Simulation summary

crystal, space group, system, lab value, functional, remark, result
Pb2HfTiO6, P4mm, -, -, DFT-PBE, without LO-TO splitting, highest zone-center phonon frequency 762 cm-1
ZnSiN2, R3m, +1.5% isotropic strain within the (10-10) plane, -, DFT-PBEsol, -, "energy relative to the unstrained cell 4.677 meV/atom; mean in-plane stress, positive in tension 5.104 GPa"
fcc Pd, -, -, "Poisson's ratio = 0.393 (polycrystal, 291 K, cast), longitudinal speed of sound = 4.68 km/s", DFT-PBEsol, doubtful, Poisson's ratio (Hill average) 0.381; longitudinal speed of sound in a polycrystal 4.794 km/s
Pt3Zn3Sn2, Pmm2, -0.8% uniaxial strain parallel to [100], -, PET-OMat-S (machine-learned potential), -, "energy relative to the unstrained cell 0.259 meV/atom; uniaxial stress, positive in tension -0.591 GPa"
SiGe7, Amm2, -1% uniaxial strain parallel to [010], -, DFT-PBE, without LO-TO splitting, highest zone-center phonon frequency 368 cm-1
Ti3NbN4, Pm-3m, -, -, DFT (r2SCAN), -, volume 10.0 Å³/atom
InGaAl8Sb10, Cm, -, -, HSE06@PBE, -, computed smallest direct gap 1.358 eV
CoCuTe4, P21/c, +3% isotropic strain within the (001) plane, -, DFT-PBE, -, density of states within about 0.4 eV of the Fermi level 0.433 states/eV per atom
ScAlO3, R32, +1% isotropic strain within the (0001) plane, -, DFT-PBE, -, "energy relative to the unstrained cell 2.463 meV/atom; mean in-plane stress, positive in tension 4.085 GPa"
TiVSiGe, Pmm2, +2.4% biaxial strain in the (001) plane, -, DFT-PBE, -, "density of states within about 0.2 eV of the Fermi level 0.639 states/eV per atom; energy relative to the unstrained cell 13.75 meV/atom; mean in-plane stress, positive in tension 6.237 GPa"
ScPb2NbO6, Pmm2, +0.8% uniaxial strain parallel to [010], -, MACE-MPA-0 (machine-learned potential), -, "energy relative to the unstrained cell 0.417 meV/atom; uniaxial stress, positive in tension 1.157 GPa"
Co3GeSnS2, R-3m, "-1.5% (0001) biaxial strain, out-of-plane dimension fixed", -, DFT-PBEsol, -, net magnetic moment 0.00 μB/atom